According to RPBE ΔSCF on r2SCAN+rVV10 geometries, a surface W atom (bonded to 10 W, and to Mo of the adsorbate; level with the adsorbate-free surface's top heavy atom) beside reacted Mo(NtBu)2(NMe2)2 (split into C10H24MoN3 (on W) and C2H6N (on W)) on adsorbate-free W(110) (θ = 0.67 nm⁻²) (remark: its lab check passed, but had no case like this; other products may be lower) has a core-level W 4f7/2 binding energy (from the Fermi level, calibrated to one measured line) of 31.08 eV and a core-level W 4f7/2 binding-energy shift (relative to the substrate's own line) of -0.31 eV.